Simulation summary

1. Y4N3 in I4/mmm, (100) surface, 12.2 Å film: HSE06 work function Φ 1.90 eV
2. Li2NiO2, (0001) film, about 10 Å thick, with Na for the outermost Li: r2SCAN work function Φ 2.82 eV
3. (100)-oriented tetragonal Hf2 Si2 W1 surface in P4/mbm, 6.6 Å thick film: HSE06 work function Φ 4.07 eV
4. orthorhombic LaTiO3 in Pnma, (100) surface, 8.4 Å film: optPBE-vdW work function Φ 3.02 eV
5. (001)-oriented monoclinic Cu2 In1 Pd8 surface in C2/m, 11.8 Å thick film: HSEsol work function Φ 4.84 eV
6. (010)-oriented orthorhombic Hf1 N2 Ti2 surface in Immm, 8.2 Å thick film: HSE06 work function Φ 3.05 eV
7. Ru1 Ta1, slab cut parallel to the (010) plane, about 10 Å thick, with nickel in place of the outermost ruthenium: PBEsol work function Φ 5.03 eV
8. Y3Pd2Sn3 in P-62m, (10-10) surface, 6.5 Å film: r2SCAN+SOC work function Φ 3.76 eV
9. (11-20)-oriented rhombohedral Mg1 Ni4 P2 surface in R-3m, 3.8 Å thick film: r2SCAN work function Φ 4.39 eV
10. (001)-oriented monoclinic Ir1 La1 O4 surface in P2_1/c, 11.1 Å thick film: r2SCAN work function Φ 4.28 eV
11. (100)-oriented tetragonal ordered CdSe0.5Te0.5 surface in P4/nmm, 6.2 Å thick film: PBEsol+D3(BJ) work function Φ 4.94 eV
12. (001)-oriented monoclinic Nb2 O6 Sc1 surface in P2_1/c, 5.7 Å thick film: HSE06 work function Φ 4.99 eV
13. (010)-oriented orthorhombic Fe7 Mn1 surface in Cmmm, 9.8 Å thick film: PBEsol (remark: doubtful) work function Φ 4.95 eV
14. (100)-oriented tetragonal Al1 Mo1 surface in P4/nmm, 8.0 Å thick film: WC work function Φ 4.13 eV
15. Sc4TiO4Se4 in C2/m, (100) surface, 13.1 Å film: PBEsol work function Φ 3.91 eV
16. (11-20)-oriented rhombohedral Ba1 Gd1 O2 surface in R-3m, 3.5 Å thick film: HSE06 work function Φ 2.92 eV
17. Co1 Th1, slab cut parallel to the (001) plane, about 8 Å thick, with platinum in place of the outermost cobalt: PBEsol work function Φ 3.57 eV
18. (110)-oriented tetragonal In5 La4 Y1 surface in P4/mmm, 10.8 Å thick film: EV93 work function Φ 2.61 eV
19. (110)-oriented orthorhombic B1 Pd2 surface in Pnnm, 6.9 Å thick film: HSE06 work function Φ 4.36 eV
20. Cr3CN in Cmcm, (110) surface, 5.3 Å film: HSE06 work function Φ 3.91 eV
21. (110)-oriented monoclinic Cu2 F6 La1 surface in C2/m, 11.1 Å thick film: r2SCAN+D4 work function Φ 4.70 eV
22. (10-10)-oriented hexagonal Ge1 Os1 Sc1 surface in P-62m, 6.0 Å thick film: r2SCAN work function Φ 4.01 eV
23. (100)-oriented tetragonal Ba1 Sb2 Zn2 surface in P4/nmm, 12.6 Å thick film: r2SCAN work function Φ 3.69 eV
24. Ca3Y in P4/nmm, (001) surface, 21.5 Å film: PBEsol work function Φ 2.78 eV